Computed values

formula  symmetry  system  functional  result
rubidium hexabromotitanate(IV) (Rb2TiBr6)  Fm-3m  -  the Bethe-Salpeter equation (on r2SCAN's bands)  S1 exciton binding energy (BSE) 1.384 eV; energy of the first bright exciton relative to the lowest singlet exciton 429 meV; total oscillator strength density of the lowest-lying bright exciton 0.86 per nm³; singlet–triplet energy gap ΔEST 143.9 meV
barium indium oxide (BaIn2O4)  Fd-3m  gap: G0W0  the Bethe-Salpeter equation (on r2SCAN's bands)  S1 exciton binding energy (BSE) 0.293 eV; energy of the first bright exciton relative to the lowest singlet exciton 253 meV; energy of the first non-dark singlet exciton relative to the lowest singlet 253 meV; singlet–triplet energy gap ΔEST 28.6 meV
AlKH2F2  P4/mmm  -  the Bethe-Salpeter equation (on r2SCAN's bands)  S1 exciton binding energy (BSE) 1.095 eV
silver scandium chloride (AgScCl4)  P2/c  -  the Bethe-Salpeter equation (on r2SCAN's bands)  S1 exciton binding energy (BSE) 0.777 eV; energy of the first bright exciton relative to the lowest singlet exciton 126 meV; total oscillator strength density of the lowest-lying bright exciton 0.78 per nm³; oscillator strength of the first bright exciton along its strongest polarization direction 2.3 per nm³; singlet–triplet energy gap ΔEST 146.0 meV